Q: What does r2SCAN give for the (3 1 1) surface plane of Mg6SiO8 (space group Fm-3m, no. 225) (remark: may be polar)?
A: The surface energy per unit area is 2.23 J m-2.

Task: estimate the r²SCAN+D4 result for 2H-MoS2 (space group P63/mmc, no. 194).
Answer: magnetization M 0.00 μB/atom

Q: What does r2SCAN give for the (1 1 -2) surface plane of Ta18WGe11 (space group C2, no. 5)?
A: The surface energy per unit area is 1.85 J m-2.

Q: What does r²SCAN+rVV10 give for the (0 1 0) surface plane of BiAuMo2O8 (space group C2/m, no. 12)?
A: The semilocal ionization energy is 5.24 eV and the electron affinity χ from a semilocal functional is 3.21 eV.

Q: What does r²SCAN+rVV10 give for K6Si2O7 (space group P21/c, no. 14)?
A: The energy of the next band above the CBM at the same k-point, relative to the CBM is 1.78 eV, the closest approach in energy of the top valence band to the next lower band around the VBM is 0.00 eV, the effective hole mass m_h* along the direction of smallest mass is 7.47 m₀, the highest hole effective mass in any crystal direction is 47.46 m₀, the splitting between the spin-up and spin-down valence band maxima is 0.00 eV and the VB1–VB2 splitting at the VBM is 0.11 eV.

Task: estimate the r²SCAN+U result for the (1 0 -2) surface plane of ZnNi3B4O10 (space group P1, no. 1).
Answer: surface energy per unit area 0.58 J m-2

Q: What does r2SCAN give for the (10-12) surface plane of BaAuAs (space group P63/mmc, no. 194)?
A: The r2SCAN E_ads(CO2, molecular) is -0.96 eV.

Task: estimate the the study of doping limits (r²SCAN+rVV10, against HSE06's band edges) result for Cu2CdSiSe4 (space group I-42m, no. 121).
Answer: n-type doping limit below the conduction band minimum 0.71 eV and p-type doping limit above the VBM 0.11 eV

Q: What does r2SCAN give for W44Mo20O (space group Cm) (no spin)?
A: The ρ is 16.30 g/cm³, the cohesive energy of the solid is 7.17 eV/atom and the density of states at the Fermi energy is 0.415 per eV per atom.

Q: What does r²SCAN+rVV10 give for Hf6IrMo11O48 (space group Cm)?
A: The calculated VBM–CBM gap is 0.78 eV.

Q: What does r²SCAN+rVV10 give for the (1 3 0) surface plane of Ca4ZnO5 (space group I4, no. 79)?
A: The electron affinity χ from a semilocal functional is 0.63 eV and the semilocal ionization energy is 4.53 eV.

Task: estimate the r2SCAN result for Fe3CoNi6 (space group P21/m, no. 11).
Answer: ρ 8.79 g/cm³, E_hull (compound itself excluded from the hull) 72 meV per atom, cohesive energy of the solid 4.74 eV/atom and density of states at the Fermi energy 0.62 per eV per atom

Task: estimate the r2SCAN result for the (001) surface of Zr3NiAs2 (space group Pnma) (no spin).
Answer: WF 4.03 eV

Task: estimate the r2SCAN result for LaIr4Ge6 (space group I-42m, no. 121).
Answer: formation energy from the elements -0.54 eV/atom

Task: estimate the r2SCAN result for Gd3Co4Ge4 (space group I-43m, no. 217).
Answer: highest magnetic moment on any atom 7.03 μ_B, magnetisation μ_0M 0.00 T, Fermi-level spin polarization magnitude 0.00 % and E(lowest non-FM order) − E(FM) -36 meV per magnetic atom

Task: estimate the the study of a defect (r²SCAN+rVV10, against HSE06's band edges) result for arsenic on the sulfur site in alpha-GeS.
Answer: E_form (mid-gap Fermi level, growth conditions favoring the defect) 0.60 eV

Q: What does r2SCAN give for Ag2PdF5 (space group C2/c, no. 15)?
A: The magnetization M is 0.00 μB/atom.

Task: estimate the r2SCAN result for the (1 1 2) surface plane of HfCuSiAs (space group P4/nmm, no. 129).
Answer: surface energy per unit area 1.41 J m-2

Q: What does PBEsol give for Nd4MgIr (space group F-43m) (remark: 4f levels left out)?
A: The calculated VBM–CBM gap is 0.00 eV.

Task: estimate the r2SCAN result for a dilute Ni solute in Zr3InN (space group Cmcm).
Answer: ΔH_sol(Ni) -0.13 eV, solution energy of Ni referenced to its chemical potential at saturation 0.96 eV and Ni impurity relaxation volume Ω_rel -9.9 Å3

Q: What does the study of a defect (r²SCAN, against HSE06's band edges) give for interstitial zinc in ScSe2 (space group C2/m, no. 12)?
A: The E_form (mid-gap Fermi level, growth conditions favoring the defect) is 1.46 eV and the midgap interstitial formation energy E_form relative to the elemental phase is -0.24 eV.

Task: estimate the HSE06 result for Rb2Ca(SeO3)2 (space group R-3m).
Answer: formation energy from the elements -1.68 eV/atom

Q: What does r2SCAN give for the (101) surface of TaRhGe (space group Pnma)?
A: The surface energy per unit area is 2.39 J m-2.

Task: estimate the r2SCAN result for Hf2CoAl3 (space group R-3m, no. 166).
Answer: ρ 8.50 g/cm³, E_hull (compound itself excluded from the hull) 13 meV per atom, cohesive energy of the solid 5.21 eV/atom and density of states at the Fermi energy 0.53 per eV per atom